Computed values

## ZrNbC2 in No. 166, wavelength: 633, thickness: 10
PBEsol, for the best-conducting or the mean polarisation results
remark: above a zero of ε1 at 1.63 eV that is too damped to count
energy of the lowest plasmon for the best-conducting or the mean polarisation: 16.52 eV

## Cu2BeSnTe4 in No. 82
strained cells' stresses (r²SCAN) results
longitudinal modulus, as AMSET was given it: 90 GPa